First-principles data

According to DFT (r2SCAN), Si9O4N6 (P2_1) has a formation energy of -1.61 eV/atom. At the DFT (r2SCAN) level, K3(SH)2(SeH) (P-1) shows a formation energy of -0.88 eV/atom. According to r2SCAN+rVV10, Al2SnS4 (I4) has a formation energy of -1.01 eV/atom. According to hybrid DFT (HSE06), La2TiO5 (P21/c) has a formation energy of -3.50 eV/atom. At the DFT (r2SCAN) level, RbLiNb2O4 (P-3m1) shows a formation energy of -2.38 eV/atom. At the DFT (r2SCAN) level, MnCoRhSb (P4/nmm) shows a formation energy of -0.33 eV/atom. At the DFT (r2SCAN) level, LiThCu4 (P6_3mc) shows a formation energy of -0.14 eV/atom. According to DFT (r2SCAN), ScZrMnAl3 (P6_3mc) has a formation energy of -0.51 eV/atom. According to DFT (r2SCAN), Cs4Rb2MgV2O8Te (P-3m1) has a formation energy of -2.30 eV/atom. According to DFT (r2SCAN), Sc4TeSe4 (I4/m) has a formation energy of -1.82 eV/atom. At the r2SCAN+rVV10 level, RbSnCl3 (P2_1) shows a formation energy of -1.67 eV/atom. At the DFT (r2SCAN) level, BaCu9Al2 (I41/amd) shows a formation energy of -0.07 eV/atom. According to DFT (r2SCAN), In4TiRu(BO3)6 (P-1) has a formation energy of -2.28 eV/atom. According to DFT (r2SCAN), Pb2YSbO6 (P2/c) has a formation energy of -2.06 eV/atom. According to DFT (r2SCAN), Ni6Pb3As5 (P-3m1) has a formation energy of -0.18 eV/atom. According to r2SCAN+rVV10, Mg3Zn12AlOF31 (Cm) has a formation energy of -2.90 eV/atom.